Calculated properties

Within r2SCAN+U, TiSi2O5 (P-1) is found to have a largest atomic magnetic moment of 1.08 Bohr magnetons and a μ_0M_s of 0.00 T. RuVO4 (ruthenium vanadium oxide) (I41md) was studied in r2SCAN+U, where its largest atomic magnetic moment equals 0.97 Bohr magnetons, its μ_0M_s equals 0.20 T, its abs((N_↑ − N_↓)/(N_↑ + N_↓)) at EF equals 46 % and its ferromagnetic stabilization energy relative to the lowest competing magnetic order equals -44 meV per magnetic atom. Within r2SCAN+rVV10, Fe2AlSb (P4mm) is found to have an E_form of 0.0 eV atom⁻¹. Within r2SCAN meta-GGA, MgNiFeRuO6 (R3) is found to have a crystal density of 5.53 g cm⁻³, a signed distance to the hull of all other phases (positive above) of 32 meV per atom and a cohesion energy of 5.07 eV atom⁻¹.